Task: estimate the DFT (r2SCAN) result for the (10-10) surface of ZrMoP (P-62m) (ending in Zr over P).
Answer: work function Φ 3.70 eV

Task: estimate the DFT (r2SCAN) result for SrIr2P2 (P3221).
Answer: E above hull 0.0 meV per atom, cohesive energy 5.60 eV/atom, density ρ 9.54 g/cm³ and formation enthalpy with spin-orbit coupling -1.016 eV/atom

Task: estimate the DD-RSH-CAM result for magnesium substituting for holmium (Mg_Ho) in M-type holmium orthotantalate (remark: 4f levels left out).
Answer: (+3/+2) level relative to the valence band maximum 1.20 eV and (+3/+2) level's depth below the conduction band minimum 5.77 eV

Task: estimate the DFT (r2SCAN) result for the (100) face of TaRuRhZn (F-43m) (terminated by half a layer of RuRh over TaZn).
Answer: surface energy 2.97 J/m2

Task: estimate the hybrid DFT (HSE06) result for the (10-1) face of Sr3Ga2As4 (C2/c) (terminated by Ga over As, from the bulk band edges).
Answer: IP 3.76 eV

Task: estimate the DFT (r2SCAN) result for the (10-11) surface of YCo4B (P6/mmm) (ending in Co over Co and 2 Co and, on the other side, ending in Y over Co).
Answer: surface energy averaged over both terminations 2.19 J/m2 and mean tensile surface stress averaged over in-plane directions 0.9 N/m

Task: estimate the hybrid DFT (HSE06) result for a hydrogen interstitial defect (H_i) in silicon dicarbodiimide (Pn-3m) (remark: further charges may be stable; The perfect crystal gains by a distortion that a defect or a carrier set off in another calculation, so it is probably unstable at 0 K, and these numbers are for the undistorted form).
Answer: (+1/-1) level relative to the valence band maximum 2.62 eV and (+1/-1) level's depth below the conduction band minimum 2.96 eV

Task: estimate the hybrid DFT (HSE06) result for strontium substituting for silver (Sr_Ag) in AgGa2AsSe2 (I-4m2).
Answer: (+1/0) level relative to the valence band maximum 0.90 eV and (+1/0) level's depth below the conduction band minimum 0.01 eV

Q: What does r2SCAN+U give for the (0001) face of barium hypomanganate (R-3m) (terminated by Ba over 3 O)?
A: The μ_loc (topmost Mn atoms) is 1.54 μ_B.

Q: What does r2SCAN+rVV10 give for the (001) face of Gd3CI3 (P21/m) (terminated by 2 I over Gd, from the bulk band edges)?
A: The IP is 3.36 eV.

Task: estimate the DFT (r2SCAN) result for a neutral Ge vacancy in alpha-PbO2-type GeO2 (Pbcn) (Ge-rich).
Answer: ΔM_net 0.0 μ_B

Q: What does DFT (r2SCAN) give for the (10-11) face of ZrCo3B2 (R-3m) (terminated by 2 B over Zr)?
A: The work function Φ is 4.64 eV.

Q: What does r2SCAN with HSE06 band edges give for a missing oxygen atom (v_O) in scandium orthotantalate (Pnc2) (4c site (0.19, 0.21, 0.29)) (remark: further charges may be stable)?
A: The spectral width of the emission at T = 300 K (h⁺ capture, initial q = +1) is 0.65 eV.

Q: What does PBE0 give for calcium substituting for aluminum (Ca_Al) in α-aluminium oxide?
A: The (+2/+1) level relative to the valence band maximum is 0.63 eV, the (+1/0) level relative to the valence band maximum is 1.02 eV and the (0/-1) level relative to the valence band maximum is 1.37 eV.

Q: What does DFT (r2SCAN) give for a dilute Cu solute in A15 Nb3Al (Pm-3n) (remark: it replaces Al; with a chemical potential of -1.05 eV for the replaced atom)?
A: The E_sol relative to the pure solute element is 0.11 eV.

Task: estimate the hybrid DFT (HSE06) result for fluorine substituting for sulfur (F_S) in ZnP2S6 (C2/c) (on the 8f position with (x, y, z) = (0.11, 0.09, 0.59)).
Answer: (+1/-1) level relative to the valence band maximum 1.86 eV and (+1/-1) level's depth below the conduction band minimum 1.18 eV

Task: estimate the r2SCAN+U result for the (010) face of Ba4CoNbO8 (Cmmm) (terminated by O over Ba2O).
Answer: μ_loc (topmost Co atoms) 2.92 μ_B

Q: What does DFT (r2SCAN) give for the (10-11) face of cupric hydrogen phosphate (R-3) (terminated by CuHO2 over O and O, from the bulk band edges)?
A: The IP is 7.57 eV.

Q: What does r2SCAN+rVV10 give for HfBi (Pmmn)?
A: The electronic density of states N(EF) with SO coupling is 0.42 per eV per atom.

Q: What does hybrid DFT (HSE06) give for a defect pair of calcium substituting for gallium and beryllium substituting for gallium (Ca_Ga–Be_Ga) in beta-gallia (remark: shallow levels aren't counted)?
A: The lowest stable charge state is -2 e.

Q: What does DFT (r2SCAN) give for the (001) face of Pr2Tl (Pmmn) (terminated by half a layer of Pr over PrTl)?
A: The work function Φ is 2.98 eV.

Q: What does DFT (r2SCAN) give for the (101) face of Bi2FeO6 (P42/mnm) (terminated by O over BiO and BiO)?
A: The work function Φ is 5.66 eV.

Q: What does DFT (r2SCAN) give for the (110) face of Fe5Ga3 (Cmmm) (terminated by half a layer of FeGa over FeGa and 2 Fe)?
A: The surface energy is 1.62 J/m2.

Task: estimate the DFT (r2SCAN) result for the (001) face of Ba3Ag (Cmcm) (terminated by Ba over BaAg).
Answer: direction-averaged surface stress (tensile positive) 0.2 N/m